Q: What does rev-vdW-DF2//r2SCAN+rVV10 give for the reaction [C4H9S]* + Hf(NEtMe)4 → NEtMe* + [C4H9S]Hf(NEtMe)3* (Hf(NEtMe)4 = tetrakis(ethylmethylamido)hafnium) at a full inhibitor layer of butanethiol (bound by BuSH → C4H9S* + ½ H2; 6.1 per nm²) on Cu(111) (clean surface) (1.48 nm² cell) (remark: not checked against measurements; a product has no bond to the surface, and might desorb; a surface atom is drawn up, over an unknown barrier; the separated products may be too high)?
A: The ΔE_rxn (separated reactants → separated products) is 3.78 eV.

Q: What does r2SCAN ΔSCF on r2SCAN+rVV10 geometries give for an O atom (bonded to C, and to Al of the surface) of intact adsorbed HCOOH on clean (0001)-oriented α-Al2O3 surface (coverage 0.73 per nm²) (remark: at best metastable, as a reacted form is lower; less sure, as electrons probably drifted into a level that the hole pulls down)?
A: The O 1s core-electron binding energy (CEBE) from the adsorbate-free substrate's vacuum level on a scale anchored to one measured line is 539.59 eV, the O 1s core-level shift with respect to the substrate line is 4.26 eV and the final-state component of the O 1s CLS (referenced to the substrate line) is 0.78 eV.

Task: estimate the r2SCAN+rVV10 result for initially bare CoSi2(111), ending in a Si-Co-Si trilayer, after adsorbing 12.8 H per nm² (1.10 nm² cell) (remark: from a provisional projection).
Answer: initial mean ICOHP of intact Si–Co backbonds, surface Si later bonded to 1 added H -2.43 eV and bond-averaged ICOHP for intact back bonds from surface Si with 1 added H to neighboring Co, after modification -2.09 eV

Q: What does LAK on r2SCAN geometries give for an O atom (bonded to 2 In and 2 Zn; 3.73 Å from the defect) at interstitial H (charge -1; as a hydroxyl; nearest metals In at 2.6 Å, Zn at 2.6 Å, Ga at 3.0 Å, Ga at 3.0 Å and Ga at 3.1 Å) in reduced-density amorphous InGaZnO4 (ρ = 5.24 g cm⁻³) (remark: such values missed their lab check; a learned potential made the glass; metals trap two of the electrons, and in HSE06 such forms are almost never as stable as charge +1)?
A: The C_Q(¹⁷O) is -3.29 MHz.

Q: What does optB88-vdW//r2SCAN+rVV10 give for MoOCl4 adsorbed on a full inhibitor layer of ethanol (bound by EtOH + OH* → C2H5O* + H2O; 3.4 per nm²), less one molecule per cell, on amorphous SiO2 surface with an OH density of 4.1 nm⁻² (1.45 nm² cell) (remark: not checked against measurements; one patch of a glass that a learned potential made; the slab has a lower form)?
A: The adsorption energy for molecular (undissociated) adsorption, negative if favourable is -1.08 eV.

Task: estimate the B2GP-PLYP-D3(BJ)//ωB97X-D3(BJ) result for the gas-phase electron-impact dissociative ionization e + CHF2OCH3 → CH3OCHF⁺ + F + 2e (parent molecule: difluoromethyl methyl ether) (remark: this method's mean absolute error is over its lab check's limit).
Answer: minimum energy thermochemically required for the reaction at 0 K 12.03 eV

Task: estimate the r²SCAN result for LaPd (space group Cmcm) (remark: not checked against measurements).
Answer: Sharvin conductance per unit area through the (001) plane 0.725 ×10¹⁵ S/m², Sharvin conductance per unit area through the (100) plane 0.551 ×10¹⁵ S/m², Sharvin conductance per unit area through the (010) plane 0.505 ×10¹⁵ S/m², Sharvin conductance per unit area through the (110) plane 0.563 ×10¹⁵ S/m², Sharvin conductance per unit area through the (101) plane 0.674 ×10¹⁵ S/m² and Sharvin conductance per unit area through the (011) plane 0.691 ×10¹⁵ S/m²

Task: estimate the r2SCAN+rVV10 result for ilmenite-structured SrGeO3 (stress-free, space group R-3) (remark: not checked against measurements; the ilmenite-type cell's phonons weren't tested).
Answer: shortest lattice parameter 5.235 angstrom, intermediate unit-cell dimension 5.235 angstrom, largest unit cell length 16.026 angstrom, V/f.u. 63.39 Å^3 and maximum displacement from an ideal lattice site 0.20 angstrom

Q: What does r2SCAN+rVV10 give for atomic Cl on H/Ge(111) with a single H bonded to each top Ge atom (coverage 0.80 per nm²) (remark: at best metastable, as a reacted form is lower in r2SCAN+rVV10; a bond of the surface opens)?
A: The shortest interfacial Cl-Ge bond, adsorbate Cl to substrate Ge is 2.21 angstrom.

Q: What does GGA-PBEsol give for Ba2Bi (space group I4/mmm) (r2SCAN structure) (remark: without dispersion, so weakly bound layers or chains may lie too far apart)?
A: The Sharvin conductance per unit area through the (001) plane is 0.0564 ×10¹⁵ S/m², the Sharvin conductance per unit area through the (100) plane is 0.179 ×10¹⁵ S/m², the Sharvin conductance per unit area through the (110) plane is 0.166 ×10¹⁵ S/m², the Sharvin conductance per unit area through the (101) plane is 0.173 ×10¹⁵ S/m² and the Sharvin conductance per unit area through the (111) plane is 0.164 ×10¹⁵ S/m².

Q: What does HSE06-D3//r2SCAN+rVV10 give for HNEtMe adsorbed on a free monolayer of MoS2 (coverage 0.72 per nm², intact) (remark: not checked against measurements)?
A: The energy of adsorption, negative when adsorption is favorable is -0.51 eV.

Task: estimate the transition-state theory on r2SCAN+rVV10 result for the reaction Si-C + H2O → Si-OH + H-C of one molecule with one Si-C bond in organosilicate glass (SiCOH) with CH2 as a quarter of its bridges (modelled as Si32C16O48H32) (at one 1.86 Å bond picked for a low transition state, with the attacked Si bonded to 3 O and 1 C, and the leaving C to 2 H and 2 Si at angles of 110°, 110° and 112° to the bond) (remark: not checked against measurements; the glass is a bond-switching model; no tunnelling or back reaction).
Answer: log10 of the pre-exponential factor in s⁻¹ at 25 °C, including the zero-point contribution 12.9, log₁₀ of the elementary-step rate constant in s⁻¹ once the molecule has reached the bond, at 400 °C -3.2, base-10 logarithm of the per-bond reaction rate in s⁻¹ under equilibrium with the gas phase (p = 1 bar, T = 400 °C) -5.8, log10 of the pre-exponential factor in s⁻¹ at 400 °C, including the zero-point contribution 11.7, log₁₀ of the elementary-step rate constant in s⁻¹ once the molecule has reached the bond, at 900 °C 2.8 and base-10 logarithm of the per-bond reaction rate in s⁻¹ under equilibrium with the gas phase (p = 1 bar, T = 900 °C) -1.0